Task: estimate the r2SCAN on r2SCAN+rVV10 geometries result for a surface Rh atom (bonded to 9 Rh, and to Ge and Cl of the adsorbate; 0.1 Å above the adsorbate-free surface's top heavy atom; one of 2 alike) beside reacted GeCl4 (split into Ge (on Rh) and 4 × Cl (on Rh)) on clean Rh(111) surface (surface coverage 1.01 nm⁻²) (remark: other products may be lower).
Answer: ground-state Bader charge of Rh -0.03 e and net Bader charge of the core-ionized rhodium atom, core-hole charge included -0.13 e